Calculated properties

compound; space group; functional; occupied Cl 3p band centre relative to the VBM [eV]
AgSbCl6; C2/m; r²SCAN+rVV10; -2.70